DFT results

Task: estimate the r2SCAN result for rhombohedral Sc2IrZn16 (space group #160).
Answer: absorption cross section per unit volume of a small sphere in water from 400 to 700 nm 13 μm²/μm³ and absorption cross section per unit volume of a small sphere in water from 700 to 1350 nm 4.6 μm²/μm³

Task: estimate the r2SCAN result for VWRh2 (space group P4/mmm).
Answer: lightness in the CIE L*a*b* color space 85, CIE 1976 a* coordinate -2, CIE 1976 b* coordinate 4 and CIE 1976 a,b chroma 5

Q: What does r2SCAN+rVV10 give for trigonal CsIn3Br8 (space group #164)?
A: The average electron effective mass is 0.43 m_e.

Task: estimate the r2SCAN+rVV10 result for tetragonal RbCdIn2Cl5 (space group #140).
Answer: Vzz at the In nucleus 3.71 ×10²¹ V/m², (Vxx − Vyy)/Vzz at the In site 0.74, absolute value of eQV_zz/h at the indium nucleus 69.3 MHz and frequency of the uppermost In NQR line 11.0 MHz

Q: What does r2SCAN+rVV10 give for triclinic Sb17S27 (space group #1)?
A: The orbital-resolved DOS at EF for Sb 5s (eV⁻¹ per Sb atom) is 0.11, the orbital-resolved DOS at EF for Sb 5p (eV⁻¹ per Sb atom) is 0.055 and the orbital-resolved DOS at EF for S 3p (eV⁻¹ per S atom) is 0.25.

Q: What does r2SCAN shifted to the HSE06 gap give for rhombohedral CaBi2HfO6 (space group #146)?
A: The real part of the refractive index at 589 nm with the electric field perpendicular to c is 2.31 and the refractive index at 589 nm for light polarized along c is 2.26.

Q: What does r2SCAN+rVV10 give for rhombohedral NaSm2US6 (space group #146)?
A: The total magnetic moment μ_tot excluding 4f electrons is 0.00 μB per formula unit.

Q: What does r2SCAN give for Ag2AlF5 (space group Cmcm)?
A: The E_hull is 46 meV atom⁻¹, the cohesion energy is 4.21 eV per atom and the ρ is 4.92 g/cm³.

Task: estimate the r2SCAN+U result for rhombohedral Sr2Fe3Sb(PO4)6 (space group #146).
Answer: effective mass of conduction electrons within the a–b plane 31 m_e and effective electron mass in the c direction 25 m_e

Task: estimate the r2SCAN result for cubic Co7Ga (space group #225).
Answer: orbital-resolved DOS at EF for Co 3d (eV⁻¹ per Co atom) 0.80, orbital-resolved DOS at EF for Ga 4s (eV⁻¹ per Ga atom) 0.024 and orbital-resolved DOS at EF for Ga 4p (eV⁻¹ per Ga atom) 0.19

Q: What does r2SCAN give for orthorhombic Ba8Pt5 (space group #38)?
A: The maximum ρλ over the transport axes is 67.8 ×10⁻¹⁶ Ω m².

Q: What does r2SCAN+rVV10 give for GeSeBr (space group C2/m)?
A: The V/N is 31 Å³ per atom.